Computed values

rev-vdW-DF2 gives a free-standing 2D crystal of monoclinic ordered SnS₀.₄Se₁.₆ [C2/m] (1L) an orientationally averaged effective hole mass (harmonic average) of 0.386 m_0. r2SCAN meta-GGA predicts that CdCa4O5 [C2/m] (remark: doubtful) has an orientationally averaged effective hole mass (harmonic average) of 1.840 m_0. HSE06 hybrid DFT gives monoclinic Li₂BaSiSTeSe₂ [Cm] an orientationally averaged effective hole mass (harmonic average) of 0.644 m_0. rVV10 predicts that trigonal Nb₃TeI₇ [P3m1] (remark: doubtful) has an orientationally averaged effective hole mass (harmonic average) of 2.777 m_0. HSE06 hybrid DFT gives Mg3Se2S [Pm] an orientationally averaged effective hole mass (harmonic average) of 0.652 m_0 and a MgSe–MgS mixing energy (R3m endmembers as reference) of 6.093 meV per atom. DFT (PBEsol) predicts that tetragonal Tl₂PtCl₅Br [I4mm] (remark: doubtful) has an orientationally averaged effective hole mass (harmonic average) of 1.261 m_0. DFT (PBEsol) predicts that La2YIn3Se5S [P1] has an orientationally averaged effective hole mass (harmonic average) of 0.271 m_0 and a La₂YIn₃S₆–La₂YIn₃Se₆ mixing energy (C2/m endmembers as reference) of -0.699 meV per atom. PBEsol+D3(BJ)+U predicts that Zn4Se3Te [I-42m] has an orientationally averaged effective hole mass (harmonic average) of 0.254 m_0. SCAN+rVV10 gives orthorhombic Pb₂CdS₃ [Imm2] an orientationally averaged effective hole mass (harmonic average) of 0.532 m_0. r2SCAN meta-GGA predicts that monoclinic ordered CdSn₀.₅Ge₀.₅PAs [C2] has an orientationally averaged effective hole mass (harmonic average) of 0.111 m_0, a shear modulus (VRH average) of 31.25 GPa, an E_Hill of 80.51 GPa, a CdSnPAs–CdGePAs mixing energy (I212121 endmembers as reference) of 3.524 meV per atom, a ν (Hill average) of 0.288 and a longitudinal wave velocity of the polycrystalline aggregate of 4.516 km/s. DFT (PBEsol) predicts that monoclinic Ba₃WO₆ (tribarium tungstate) [C2/m] has an orientationally averaged effective hole mass (harmonic average) of 1.786 m_0, a shear modulus (VRH average) of 23.75 GPa, an E_Hill of 66.03 GPa, a ν (Hill average) of 0.390 and a longitudinal wave velocity of the polycrystalline aggregate of 4.361 km/s. r2SCAN meta-GGA gives AgP3O8 [C2/m] (remark: doubtful) an orientationally averaged effective hole mass (harmonic average) of 6.478 m_0. MGGAC predicts that a sheet of Li2TeI6 [R-3] (2 layers) has an orientationally averaged effective hole mass (harmonic average) of 1.440 m_0. vdW-DF3-opt1 gives trigonal ordered AlAs₀.₅Sb₀.₅ [P3m1] an orientationally averaged effective hole mass (harmonic average) of 0.235 m_0. r2SCAN+SOC predicts that monoclinic KTlS [P2₁/m] has an orientationally averaged effective hole mass (harmonic average) of 0.955 m_0. DFT-LDA predicts that trigonal BaMgBiH [P3m1] has an orientationally averaged effective hole mass (harmonic average) of 0.407 m_0.